Relaxed structures from a DFT study of the aqueous cleavage of the Si-Ge bond of Si(GeH3)(OH)2-GeH3 (a cluster model of SiGe) by HF with acetic acid; 3 further explicit waters, its parts already together

They can include metastable forms and fragments. Learned potentials proposed many of the starting structures.

The reactants' complex (2 C, 1 F, 2 Ge, 19 H, 7 O and 1 Si atoms, singlet), relaxed in B3LYP-D4 in a continuum of water:
32
pbc="F F F"
O 0.385 0.615 -1.588
Si 1.539 0.072 -0.531
O 1.573 0.979 0.862
Ge 3.62 0.324 -1.688
Ge 1.066 -2.155 0.21
F -1.388 -1.471 -3.652
C -3.252 -1.628 0.736
C -2.587 -1.237 -0.548
O -2.396 -2.043 -1.465
O -2.203 0.011 -0.695
O 2.78 3.364 0.596
O -2.474 1.496 1.342
O -0.343 0.737 2.793
H -0.552 0.423 -1.371
H 0.388 0.807 2.131
H 3.912 1.816 -1.971
H 4.784 -0.23 -0.84
H 3.615 -0.424 -3.037
H 2.249 -2.707 1.034
H -0.191 -2.196 1.104
H 0.839 -3.104 -0.984
H 2.157 4.081 0.4
H -2.584 -1.393 1.579
H -4.17 -1.034 0.866
H -3.491 -2.697 0.73
H -1.775 -1.654 -2.762
H 1.984 1.886 0.807
H 3.322 3.285 -0.207
H -2.339 2.426 1.104
H -2.353 0.611 0.139
H -0.414 -0.211 2.984
H -1.699 1.251 1.923

An intermediate (2 C, 1 F, 2 Ge, 19 H, 7 O and 1 Si atoms, singlet), relaxed in B3LYP-D4 in a continuum of water:
32
pbc="F F F"
O -0.421 0.195 0.416
Si 1.067 0.077 -0.35
O 1.805 1.224 1.047
Ge 1.659 1.709 -2.006
Ge 2.544 -1.693 0.305
F 0.412 -0.963 -1.647
C -3.89 -3.062 -1.341
C -2.669 -2.216 -1.143
O -1.695 -2.477 -2.002
O -2.564 -1.356 -0.272
O -1.601 2.643 0.757
O 0.883 3.681 1.075
O 1.561 0.194 3.483
H -1.14 -0.392 0.077
H 1.696 0.867 1.978
H 2.426 1.039 -3.169
H 0.38 2.329 -2.618
H 2.533 2.875 -1.492
H 3.611 -1.936 -0.788
H 3.3 -1.454 1.632
H 1.755 -3.016 0.454
H -1.231 1.73 0.677
H -4.658 -2.806 -0.603
H -4.278 -2.908 -2.36
H -3.616 -4.125 -1.25
H -0.904 -1.893 -1.838
H 1.49 2.184 1.062
H -2.129 2.635 1.57
H -0.074 3.447 0.954
H 1.143 4.136 0.259
H 0.635 0.018 3.713
H 1.97 -0.684 3.421
